Calculated properties

- near-interface V_O at Si(001)/SiO2, interface model 2, 1.4 Å into the Si from interface 1, total charge 0, reaction: Si-Si + HCl → Si-Cl + H-Si: RPBE (remark: one path at one site in one model; may include a change elsewhere in the stack; not checked against measurements) relative energy of the initial state (zero: separated neutral site and HCl gas molecule) 0.53 eV, transition-state energy relative to the isolated neutral site and gas-phase HCl 2.03 eV, final-state energy relative to the isolated neutral site and gas-phase HCl 0.73 eV
- O vacancy near the interface of SiO2 on a Si0.75Ge0.25(001) layer strained to the Si lattice, 5.7 Å into the amorphous SiO2 from interface 1, total charge 0, reaction: Si-Si + HCl → Si-Cl + H-Si: RPBE (remark: one path at one site in one model; an end point may not be fully relaxed; may include a change elsewhere in the stack; the reactants have a lower arrangement; not checked against measurements) relative energy of the initial state (zero: separated neutral site and HCl gas molecule) 0.76 eV
- intact Al–Sn bond near the interface of amorphous Al2O3 on a SnO(001) substrate, 0.7 Å into the SnO from interface 1, total charge 0, reaction: Al-Sn + HCl → Al-Cl + H-Sn: RPBE (remark: one path at one site in one model; not checked against measurements) relative energy of the initial state (zero: separated neutral site and HCl gas molecule) 0.96 eV, transition-state energy relative to the isolated neutral site and gas-phase HCl 1.97 eV, final-state energy relative to the isolated neutral site and gas-phase HCl 1.66 eV
- oxygen vacancy near the interface between nitrided SiO2 and the polar faces of 4H-SiC, 0.4 Å into the amorphous SiO2 from interface 1, the Si face, (0001), of 4H-SiC against nitrided SiO2, total charge 0, reaction: Si-Si + HCl → Si-Cl + H-Si: RPBE (remark: one path at one site in one model; may include a change elsewhere in the stack; not checked against measurements) relative energy of the initial state (zero: separated neutral site and HCl gas molecule) 0.85 eV, transition-state energy relative to the isolated neutral site and gas-phase HCl 1.73 eV, final-state energy relative to the isolated neutral site and gas-phase HCl 0.13 eV